DFT results

| Formula | System | Method | Remark | Energy to desorb the etch product [eV] |
|---|---|---|---|---|
| amorphous HfO2 with 6.7 F/nm² | reaction Hf(C2H5)3* + F* → Hf vacancy + HfF(C2H5)3(g) at a top Hf atom (originally bonded to 5 F and 1 O), periodic surface cell, 1.19 nm² in area | rev-vdW-DF2//r2SCAN+rVV10 | not checked against measurements; one patch of a glass that a learned potential made; the surface is metastable, as it has a lower form | 2.99 |
| InF3(01-12) surface | reaction In(OCH3)2* + F* → In vacancy + InF(OCH3)2(g) at a top In atom (originally bonded to 6 F), periodic surface cell, 1.17 nm² in area | r2SCAN+rVV10 | not checked against measurements | 5.33 |
| fluorinated (010)-oriented beta-phase Ga2O3, fluorine areal density 11.6×10¹⁴ cm⁻² | reaction Ga(CH3COO)* + 2 F* → Ga vacancy + GaF2(CH3COO)(g) at a top Ga atom (originally bonded to 3 F and 2 O), periodic surface cell, 1.37 nm² in area | rev-vdW-DF2//r2SCAN+rVV10 | not checked against measurements; the surface is metastable, as it has a lower form | 4.49 |
| fluorine-terminated bixbyite-type Y2O3(111) with a F surface density of 3.1 nm⁻² | reaction Y(hfac)3* → Y vacancy + Y(hfac)3(g) at a top Y atom (originally bonded to 3 O and 3 F), periodic surface cell, 1.94 nm² in area | r2SCAN+rVV10 | not checked against measurements; a state may be metastable | 6.33 |
| β-ZrF4 (100) surface | reaction Zr(hfac)3* + F* → Zr vacancy + ZrF(hfac)3(g) at a top Zr atom (originally bonded to 6 F), periodic surface cell, 1.54 nm² in area | RPBE//r2SCAN+rVV10 | not checked against measurements; a state may be metastable; crowded by its periodic images | -3.28 |
| amorphous HfF4 | reaction Hf(C2H5)2* + 2 F* → Hf vacancy + HfF2(C2H5)2(g) at a top Hf atom (originally bonded to 6 F), 1.39 nm² cell | r2SCAN+rVV10 | not checked against measurements; one site of one small amorphous model | 3.12 |
| Ru(0001) with one atom added on the surface | reaction Ru(CO)5* → Ru(CO)5(g) at the added Ru atom (originally bonded to 3 Ru), periodic surface cell, 1.57 nm² in area | rev-vdW-DF2//r2SCAN+rVV10 | not checked against measurements; a state may be metastable; its electronic state is in doubt | 3.03 |
| F-covered monoclinic ZrO2(-111), 18.0 F atoms/nm² | reaction ZrH4* → Zr vacancy + ZrH4(g) at a top Zr atom (originally bonded to already come out onto the surface, 6.4 Å from its site, and has 6 F), 1.33 nm² cell of a rebuilt version of the surface | rev-vdW-DF2//r2SCAN+rVV10 | not checked against measurements; includes a rearrangement of the surface; the surface has many rebuilt forms, and lower ones may exist; the surface is metastable, as it has a lower form | 3.84 |
| ScF3(100) at its fivefold site | reaction Sc(PMe3)* + 3 F* → Sc vacancy + ScF3(PMe3)(g) at a top Sc atom (originally bonded to 5 F), 1.62 nm² cell | ωB97M-V//r2SCAN+rVV10 | not checked against measurements; the vacancy's form may be peculiar to r2SCAN+rVV10 | 5.83 |
| LaF3(0001) | reaction La(CH3COO)3* → La vacancy + La(CH3COO)3(g) at a top La atom (originally bonded to 9 F), 1.33 nm² cell | RPBE//r2SCAN+rVV10 | not checked against measurements | 2.13 |
| fluorine-terminated bixbyite-type In2O3(111) with a F surface density of 3.4 nm⁻² | reaction In(NMe2)2* + F* → In vacancy + InF(NMe2)2(g) at a top In atom (originally bonded to 3 O and 3 F), periodic surface cell, 1.78 nm² in area | HSE06-D3(BJ)//r2SCAN+rVV10 | not checked against measurements; a state may be metastable | 5.34 |
| fluorinated rutile SnO2(110), with 9.3 F per nm² | reaction Sn* + 4 F* → Sn vacancy + SnF4(g) at a top Sn atom (originally bonded to 5 O and 1 F), 1.29 nm² cell | ωB97M-V//r2SCAN+rVV10 | not checked against measurements; sensitive to the slab's thickness | 5.98 |
| fluorinated wurtzite ZnO(10-10) with 11.9 F/nm² | reaction ZnCl2* → Zn vacancy + ZnCl2(g) at a top Zn atom (originally bonded to 4 F and 1 O), periodic surface cell, 1.34 nm² in area | r2SCAN+rVV10 | not checked against measurements; a state may be metastable; the surface is metastable, as it has a lower form | 2.46 |
| amorphous AlF3 | reaction AlH3* → Al vacancy + AlH3(g) at a top Al atom (originally bonded to 5 F), 1.39 nm² cell | rev-vdW-DF2//r2SCAN+rVV10 | not checked against measurements; a state may be metastable; one site of one small amorphous model | 2.90 |
| Cu(111) with one atom added on the surface | reaction Cu(hfac)2* → Cu(hfac)2(g) at the added Cu atom (originally bonded to 3 Cu), periodic surface cell, 1.37 nm² in area | RPBE//r2SCAN+rVV10 | not checked against measurements; a state may be metastable; crowded by its periodic images | -0.87 |
| MgCl2(10-14) surface | reaction Mg(PEt3)* + 2 Cl* → Mg vacancy + MgCl2(PEt3)(g) at a top Mg atom (originally bonded to 5 Cl), periodic surface cell, 1.56 nm² in area | HSE06-D3(BJ)//r2SCAN+rVV10 | not checked against measurements | 3.55 |